Computed values

r²SCAN run on La2NSb in Cmcm finished: density = 6.14 g/cm³, energy above competing phases = 91 meV/atom, cohesive energy = 5.30 eV/atom, states at Fermi level = 0.03 per eV per atom
r²SCAN run on Bi2Hf2NaRu in P4/mmm finished: density = 10.84 g/cm³, energy above competing phases = 123 meV/atom, cohesive energy = 4.49 eV/atom, states at Fermi level = 0.51 per eV per atom
r2SCAN+rVV10 run on Ru3BiSb5 in Pmn21 finished: density = 9.54 g/cm³, energy above competing phases = 15 meV/atom, cohesive energy = 4.30 eV/atom
r2SCAN+rVV10 run on PbBi22TcAs8Se24 in P1 finished: density = 7.42 g/cm³, energy above competing phases = 90 meV/atom, cohesive energy = 3.03 eV/atom, states at Fermi level = 0.00 per eV per atom
r²SCAN run on Al9Au2Ba3Pt in P4/nmm finished: density = 6.06 g/cm³, energy above competing phases = 42 meV/atom, cohesive energy = 3.95 eV/atom, states at Fermi level = 0.46 per eV per atom
r²SCAN run on YSc4O6 in Cmcm finished: density = 4.79 g/cm³, energy above competing phases = 67 meV/atom, cohesive energy = 6.83 eV/atom, states at Fermi level = 0.30 per eV per atom
r2SCAN+D4 run on Ag15Br18GaLi2 in P31m, no spin finished: density = 5.36 g/cm³
r²SCAN run on KIn3C2 in Pmmm finished: density = 4.91 g/cm³, energy above competing phases = 38 meV/atom, cohesive energy = 4.02 eV/atom, states at Fermi level = 0.24 per eV per atom
r²SCAN run on Cu3Ga4PS6 in R3 finished: density = 4.36 g/cm³, energy above competing phases = -1 meV/atom, cohesive energy = 3.83 eV/atom
r2SCAN+D4 run on SiTe3Y in R-3 finished: density = 4.94 g/cm³, energy above competing phases = 7 meV/atom
r²SCAN run on La3Ni4Br in R-3m finished: density = 6.72 g/cm³, energy above competing phases = 6 meV/atom, cohesive energy = 4.62 eV/atom, states at Fermi level = 1.03 per eV per atom
r²SCAN run on Mg12C15H16Br24 in P3 finished: density = 3.21 g/cm³, energy above competing phases = 29 meV/atom, cohesive energy = 4.02 eV/atom